compound; space group; method; remark; magnetic moment [μB per atom]
LiVO3; R3, no. 146; r²SCAN+rVV10; -; 0.0
KNbWO6; P3, no. 143; r2SCAN; -; 0.0
BeSiN2; Cc; r2SCAN; -; 0.0
Pr2NiPtO6; P21/c, no. 14; r2SCAN; 4f moments left out; 0.0
KBiHfS4; Pmm2, no. 25; r2SCAN; -; 0.0
Hf5Pd3; P63/mcm, no. 193; r2SCAN; -; 0.0
Cs3SrBr5; C2/c, no. 15; r²SCAN+rVV10; -; 0.0
Bi2CoHfO6; Pc, no. 7; r²SCAN+U; -; 0.0
HoAsS; Pnma, no. 62; PBE; 4f moments left out; 0.0
Ac2FeAlO6; Cmmm, no. 65; r²SCAN+U; -; 0.0
RaAl2Se4; C2, no. 5; HSEsol; -; 0.0
Sc3OsAl5; P-62m; r2SCAN; -; 0.0
La2CrMoO6; R-3, no. 148; r2SCAN; -; 0.0
Li4Y3Mg3Si4; Immm; PBE; -; 0.0
BaCu2As4; Fddd, no. 70; r²SCAN+rVV10; -; 0.0
Li3Ca2Mg; P63/mmc, no. 194; PBE; -; 0.0
CaICl; P-3m1; r²SCAN+rVV10; -; 0.0
SrI2; Fd-3m, no. 227; r²SCAN+rVV10; -; 0.0
NaLuSi2O6; C2/c; PBE; -; 0.0
Sr8NiN; P-3m1; r2SCAN; -; 0.0
KAgSe; P4/nmm, no. 129; vdW-DF-cx; -; 0.0
Ir2PdSi; I4/mcm; PBE; -; 0.0
Ti2SeS3; P3m1, no. 156; r²SCAN+rVV10; -; 0.0
HgTe; Pnma; r2SCAN; -; 0.0
RbFe2O2(PO4); I-42d, no. 122; r2SCAN; -; 0.0
Ba3Au2O4Br2; I4/mmm, no. 139; rev-vdW-DF2; -; 0.0
CsSnF5; P4/mmm, no. 123; PBE0; -; 0.0
TlCu2O2; Imma; r2SCAN; -; 0.0
K2MgCrCl6; I4/mmm, no. 139; r²SCAN+U+rVV10; -; 0.4
NiS; P42/mmc, no. 131; r2SCAN; -; 0.0
LuAgOTe; P4/nmm; r²SCAN+rVV10; -; 0.0
Ni4Nb2O9; Pbcn, no. 60; r²SCAN+U; the magnetic order is undecided; 0.0